Computed values

With optB88-vdW//rev-vdW-DF2, we obtain for the elementary step CH3C(CH)O* + * → CH3C(C)O* + H* on Mo(110) (remark: not checked against measurements) a ΔE_rxn (species adsorbed separately) of -0.32 eV.

With rev-vdW-DF2, we obtain for the elementary step SiClCH3* + * → SiCH3* + Cl* on Ru(0001) (remark: not checked against measurements) a ΔE_rxn (species adsorbed separately) of -0.77 eV.